Calculated properties

Within r2SCAN+rVV10, one He atom in amorphous Si₄₀O₇₀ (SiOₓ, x = 1.75) (at one cell's lowest site, centred 3.13 Å from the nearest atom of the undisturbed glass, closest contact He to O 3.12 Å, at rest) (remark: the glass is a bond-switching model) is found to have a q_Bader(He) of -0.01 e, a displacement of the most displaced atom of the amorphous host of 0.01 Å and a strain energy stored in the glass of 0.00 eV.

Within r2SCAN on HSE06 geometries, a defect pair of a hafnium dopant on an aluminum site and a hafnium dopant on an aluminum site in α-Al₂O₃ (R3̄c) (charge -1, spin 1/2, about Ci symmetry, nucleus: Al with 6 O at 1.83 to 1.99 Å, 3.23 Å from the atom with the most spin, mean of 2 alike) (remark: the isotropic part lacks core polarization) is found to have an isotropic ²⁷Al HFCC of 20.6 MHz and a b(²⁷Al) = (A_∥ − A_iso)/2 of 0.39 MHz.

Within r2SCAN+rVV10//rev-vdW-DF2, CH₂* → CH* + H* on Al/Ru-terminated RuAl(110) (remark: not checked against measurements; the slab's lower magnetic state isn't used) is found to have a reaction energy with each species adsorbed separately of -0.82 eV.

Within PBEsol ΔSCF on r2SCAN geometries, an O atom (bonded to 1 Mg at 1.92 Å, 1 Hf at 1.95 Å and 1 Ti at 1.96 Å; bonded to the added Mg; 2.0 Å into the monoclinic HfO2(010) from the electrode's outer plane) at Mg on Hf's site (3.2 Å into the monoclinic HfO2(010) from the electrode's outer plane) in a stack of HfO₂ (monoclinic, (010) orientation) between TiN(001) electrode layers (remark: atoms' shifts narrowly missed their lab check; one small model of the interface; the stack has a lower, rebuilt form) is found to have an E_B(O 1s, with defect) − E_B(O 1s, same atom without defect) of -0.75 eV, an initial-state contribution to the O 1s core-level shift relative to the same atom without the defect of -0.68 eV and a final-state relaxation contribution to the O 1s BE shift vs. the same atom with no defect of -0.07 eV.

Within optB88-vdW//rev-vdW-DF2, CH₃CH₂OH(ads) → CH₂CH₂OH(ads) + H(ads) on Ir(111) at a CO precoverage of 7.8 nm⁻² (1.03 nm² cell) (remark: the same calculation in rev-vdW-DF2 missed its lab check on clean surfaces' barriers; the layer rearranges into a higher form than its reference, and a lower one may exist; the barrier may be too high, as the path starts above the reactants' lowest state) is found to have an activation barrier relative to the adsorbed reactant of 1.32 eV and a transition-state energy relative to the separately adsorbed products of 0.84 eV.

Within optB88-vdW//rev-vdW-DF2, the reaction AlH(CH3)* → Al(CH3)* + H* on Al/Cu-terminated η2-CuAl(001) (axes b < c < a) (remark: this method puts whole depositions too far uphill) is found to have a reaction energy with each species adsorbed separately of 0.30 eV.

An O atom (bonded to 1 In, 2 Ga and 1 Zn; 2.44 Å from the defect) at interstitial H (charge -1; as a hydroxyl; nearest metals Ga at 2.4 Å, In at 2.8 Å, Zn at 2.9 Å, Zn at 3.0 Å and Ga at 3.6 Å) in amorphous multicomponent oxide with In, Ga and Zn cations in a mole ratio of 3:2:1 was studied in LAK on r2SCAN geometries (remark: such values missed their lab check; a learned potential made the glass; it may ionize in a larger cell; metals trap two of the electrons, and in HSE06 such forms are almost never as stable as charge +1; includes a lasting rearrangement of the glass), where its NQCC C_Q for ¹⁷O equals 2.28 MHz.

Within HSE06 on r2SCAN geometries, an In atom (neighbours O at 2.05, 2.07, 2.10, 2.16 and 2.18 Å; nearest metal Ga at 2.99 Å; 4.82 Å from the defect) at an O vacancy (charge +1; the missing O was bonded to 3 Ga; nearest metals Ga at 1.9 Å, Ga at 2.0 Å, Ga at 2.4 Å, Ga at 2.9 Å and In at 3.7 Å) in In-Ga-O in the amorphous phase (In:Ga at. ratio 1:5) (remark: not checked against measurements; a learned potential made the glass; this method's Ga and In couplings were 30 to 70% too small in two measured radicals; the isotropic part lacks core polarization; this form is never the stable one in HSE06) is found to have an isotropic hyperfine parameter a for In-115 of 47.9 MHz, a ¹¹⁵In HFCC (smallest-magnitude principal component) of 45.3 MHz, a ¹¹⁵In hyperfine coupling tensor principal component (intermediate in magnitude) of 45.7 MHz and a principal hyperfine parameter A_ii of ¹¹⁵In (largest in magnitude) of 52.7 MHz.

the aqueous reaction between H₂O₂ and the [SiF₃(SiH₂BH₃)]⁻ anion yielding H₂O and [SiF₃(OSiH₂BH₃)]⁻ (undissociated molecules at 1 mol/L in pure water, no explicit solvent) was studied in DLPNO-CCSD(T)/CBS//B3LYP-D4 plus ωB97M-V/SMD solvation (remark: checked against only a few measurements), where its free energy of reaction ΔG_r (T = 25 °C) equals -538.8 kJ/mol.

Within LAK on r2SCAN geometries, an O atom (bonded to 1 In and 2 Ga; 2.98 Å from the defect) at an O vacancy (charge 0; the missing O was bonded to 1 In, 2 Ga and 1 Zn; nearest metals In at 1.6 Å, Ga at 1.7 Å, Ga at 2.3 Å, Zn at 2.8 Å and Ga at 3.4 Å) in amorphous multicomponent oxide with In, Ga and Zn cations in a mole ratio of 2:3:1 (remark: such values missed their lab check; a learned potential made the glass) is found to have a NQCC C_Q for ¹⁷O of 5.34 MHz.

thermal ALD of ZrSi2 on Si-terminated ZrSi2(021) (axes c < a < b) from ZrCp2Cl2, then SiHCl3, then H2 (doses: 10 Pa for 2 s then 100 Pa for 10 s then 100 Pa for 10 s, with 5 s purges) was studied in a mean-field microkinetic model on r2SCAN+rVV10//rev-vdW-DF2 (worse than guessing on published processes) (remark: this model missed its lab check; the model has no sink for the precursor's carbon, so any that stays limits growth; some by-products' volatility is assumed; no growth of ZrSi2, with solid C favoured; that may be false, as this functional puts deposition too far uphill), where its net growth per cycle (GPC) of Si at 300 °C equals -0.076 atoms/nm² and its net growth per cycle (GPC) of Zr at 300 °C equals -0.038 atoms/nm².

Within RPBE on rescaled r2SCAN geometries, a free-standing 0.69 nm thick (100) film of NbAs (I41md) (4 atomic layers, with 2.4 F atoms/nm² adsorbed in an ordered layer on the top face, 300 K, current along [010]) (remark: not checked against measurements; a slightly lower magnetic state may exist) is found to have a ballistic conductance per unit width for a Fermi level shift of -0.2 eV of 3.73 G₀/nm, a ballistic conductance per unit width for a Fermi level shift of -0.1 eV of 2.89 G₀/nm, a ballistic conductance per unit width for a Fermi level shift of +0.1 eV of 3.36 G₀/nm and a ballistic conductance per unit width for a Fermi level shift of +0.2 eV of 2.94 G₀/nm.